Ge(100)-(2×1) with coadsorbed OH and H (one pair per dimer, all OH along one edge of the dimer row), gain peak (mostly the antisymmetric deformation of CH3 bonded to Si) in the infrared difference spectrum (after less before, reacting groups only, field normal to the surface, 20 cm-1 line width) of the step O-H* + SiMe3(NMe2) → O-SiMe3* + HNMe2, 1.3 nm² cell by r2SCAN+rVV10 (remark: the product may have lower forms) => ω_harm 1442 cm-1
Ni(cyclo[CCHCHCHCH])(CH2CHCH2) adsorbed on Al/Ni-terminated NiAl(110) precovered with 0.6 Ni(Cp) per nm², 1.64 nm² cell by rev-vdW-DF2 (remark: this method missed its lab check on clean surfaces; the clean surface's cell may differ in width) => adsorption energy penalty vs. the clean surface (positive = weaker binding) -0.02 eV
aluminum nitride (AlN), Al-site Ag (Ag_Al), in its lowest form at each charge by DFT-r2SCAN (remark: not checked against measurements) => lowest of the three principal elastic dipole components, charge -2, Fermi level pinned to the VBM (positive = lattice dilation) 2.6 eV, intermediate principal value of the force dipole tensor (elastic dipole, positive for dilation of the crystal) in the -2 charge state, EF at the valence band top 22.0 eV, highest principal component of the elastic dipole tensor, P_max (charge state -2, Fermi level at the valence band maximum, positive for expansion of the host) 22.0 eV
gaseous Co(CO)2(NO)(NH3), name: amminedicarbonyl(nitrosyl)cobalt by PBE0-D3(BJ)//ωB97X-D3(BJ) (remark: not checked against measurements; the ion is at best metastable) => adiabatic electron affinity 0.47 eV, anion vertical detachment energy 1.08 eV